Simulation summary

With DD-RSH-CAM, we obtain for a Ta atom occupying an Al lattice site (Ta<sub>Al</sub>) in Al<sub>7</sub>BN<sub>8</sub> [Cm] (an ordered alloy, on the 4b site with 4 N neighbours at a mean 1.90 Å) (remark: the carriers may be the host's own; a charge may not be stable; a further charge may be stable) a lower limit of the stable charge states of -3 e.

With DFT (PBEsol), we obtain for ZrO<sub>2</sub> (polar orthorhombic Pca2₁) doped with Er on 12.5% of the cation sublattice and charge-balanced by vacancies on 3.12% of O sites (stress-free, one quasi-random Zr28Er4O62 cell) (remark: not checked against measurements; a more distorted form of the stress-free polar phase is lower) a mean high-frequency relative permittivity of 5.30.

With PBE0-D3(BJ)/SMD//B3LYP-D4, we obtain for aqueous Si–Br bond breaking by H2O with HF as promoter in SiH<sub>2</sub>(SiH<sub>3</sub>)–Br (cluster model for Si following halogen-based etching) (3 further explicit waters, etchant at 1 mol/L, associative path) (remark: this method missed its lab check; no saddle was found, so a constrained structure stands in for it) a Gibbs free energy of the first transition state (Si-O bond formation) relative to the separated reactants at 25 °C of 32.0 kJ mol⁻¹.

Calculations on the gas-phase reaction Ga(dmamp) → Ga + dmamp (dmamp: 1-dimethylamino-2-methyl-2-propoxo) with PBE0-D3(BJ) (remark: not checked against measurements) yield a DH_298 (bond dissociation enthalpy) of 404.3 kJ mol⁻¹ and a reaction entropy change at 298 K, 1 bar of 140 J/(mol K).

With rev-vdW-DF2, we obtain for the surface reaction SiF<sub>3</sub>I* → SiF<sub>2</sub>I* + F* on the Si-terminated MnP-type RhSi(011) surface (axes b < a < c) (remark: further bonds break past the saddle) a Si–F distance in the transition state, breaking bond of 1.65 Å, an imaginary frequency of the transition state (magnitude, rigid slab) of 115 cm-1, a net charge on the adsorbate at the saddle point (Bader partitioning) of -0.21 e and a ZPE difference between transition state and initial state of -0.02 eV.

With PBEsol + Landauer transport, we obtain for the Σ25 (710)[001] symmetric tilt grain boundary in bcc Ta (remark: the same calculation in r2SCAN missed its lab check) an areal resistance of 0.429 fΩ m², a ⟨R⟩, average electron reflection probability of 43.8 % and a specific Landauer conductance (per unit area) of 1.021 ×10¹⁵ S/m².

Calculations on an O atom (bonded to 1 In and 3 Zn; 3.12 Å from the defect) at interstitial H (charge -1; as H on metal; nearest metals Zn at 1.6 Å, In at 2.1 Å, Ga at 2.3 Å, Ga at 2.9 Å and Ga at 3.0 Å) in amorphous InGaZnO<sub>4</sub> generated with a cooling rate of 270 K/ps with r2SCAN meta-GGA (remark: not checked against measurements; a learned potential made the glass; usually not the lowest form at this charge; without the cell's charged background, about 0.2 eV higher per unit of positive charge; with the core hole its sign may differ) yield an initial-state ΔBE(O 1s) vs. the O mean in the defect-free film of -0.24 eV and a defect-induced initial-state shift in the O 1s binding energy of the same atom of -0.09 eV.

With transition-state theory on HSE06-D3(BJ)//r²SCAN+rVV10, we obtain for the reaction Bi (second layer) + Si (top layer) → Bi (top layer) + Si (second layer) (direct exchange between the top two layers; the two bonded atoms swap places directly, with no adatom or vacancy to help) on clean Si(001)-2×1 at an in-plane strain of −3.0% (2.22 nm² cell) (remark: not checked against measurements; its electronic state is in doubt) a log10 k (s⁻¹) for barrier crossing starting from an intermediate, 400 °C of 8.3, a log10 k (s⁻¹) for barrier crossing starting from an intermediate, 600 °C of 9.4, a log10 k (s⁻¹) for barrier crossing starting from an intermediate, 800 °C of 10.0 and a log10 k (s⁻¹) for barrier crossing starting from an intermediate, 1000 °C of 10.5.

With r²SCAN-D4/SMD//B3LYP-D4, we obtain for the Si-O bond-breaking step in wet etching of low-k SiCOH (modeled by the Si(OSiH<sub>3</sub>)<sub>2</sub>(CH<sub>3</sub>)-OSiH<sub>3</sub> cluster) by aqueous NH<sub>2</sub>O⁻ (3 further explicit waters, etchant at 1 mol/L, associative path) (remark: this method missed its lab check; the change with temperature is unreliable) a common logarithm of the transition-state theory (TST) rate per bond per second in 1 molar etchant at 80 °C of 4.2.

Calculations on the gas-phase reaction Ru(MeCp)2 → Ru(MeCp) + MeCp with ωB97M(2)//PBE0-D3(BJ) (remark: not checked against measurements; far from the other functionals) yield a DH_298 (bond dissociation enthalpy) of 621.6 kJ mol⁻¹.

Calculations on a coherent epitaxial V layer on clean c-TaN(100) with DFT (PBEsol) (remark: the same calculation in r2SCAN+rVV10 missed its lab check on wetting; a layer relaxed to another structure in this method; a soft, vacancy-free slab, unlike the real crystal; the slab's layers can slide, which moves energies by 0.2 eV) yield a layer-resolved formation energy per atom, ML 3, relative to unstrained bulk metal of -0.08 eV.

With HSE06 hybrid DFT, we obtain for Al on Ge's site in alpha-quartz GeO2 [P3121] a d<sub>NN</sub>(Al–O) at q = +3 of 1.69 Å, an off-centre displacement of the Al atom at charge +3 of 2.08 Å, a d<sub>NN</sub>(Al–O) at q = 0 of 1.70 Å, an off-centre displacement of the Al atom at charge 0 of 0.20 Å, a d<sub>NN</sub>(Al–O) at q = -1 of 1.73 Å and an off-centre displacement of the Al atom at charge -1 of 0.04 Å.

With B3LYP-D4/C-PCM, we obtain for the second intermediate in the aqueous cleavage of the Ga-N bond of Ga(OH)2(H2O)-NHGa(OH)2(H2O) (a cluster model of GaN) by oxalic acid (3 further explicit waters, etchant at 1 mol/L, a path on which the metal first binds the new group; at this point: with the bond whole and a new group other than water on the metal) a Ga–N_LG distance (LG: leaving group) of 1.955 Å.

Calculations on Si(CH3)(OCH(CH2N(CH3)2)(CH3)) adsorbed on Ni(111) with RPBE//rev-vdW-DF2 (remark: the same calculation in rev-vdW-DF2 missed its lab check) yield a formation energy referenced to gas-phase CH<sub>4</sub>, SiH<sub>4</sub>, H<sub>2</sub>O, NH<sub>3</sub> and H<sub>2</sub> of 5.26 eV.

With RPBE on rescaled r²SCAN geometries, we obtain for the neutral Si vacancy (V<sub>Si</sub>) in IrSi [Pnma] (removed Si referred to the pure element) (remark: not checked against measurements) a defect formation energy of 3.22 eV.

Calculations on a C3≡Si• dangling bond near the SiO<sub>2</sub>/4H-SiC(1-100) interface (0.4 Å into the 4H-SiC from interface 2) with HSE06 hybrid DFT (remark: one site in one model; a nearby site is lower; a lower state of another sort isn't counted; this method failed its lab check) yield a +1/0 trap level above the valence band edge of 4H-SiC of 2.41 eV, a +1/0 transition level below the CBM of 4H-SiC of 0.73 eV, a (+1/0) charge transition level above the VBM of amorphous SiO<sub>2</sub> of 4.91 eV, a (+1/0) charge transition level below the CBM of amorphous SiO<sub>2</sub> of 2.57 eV, a 0/-1 trap level above the valence band edge of 4H-SiC of 2.87 eV and a 0/-1 transition level below the CBM of 4H-SiC of 0.27 eV.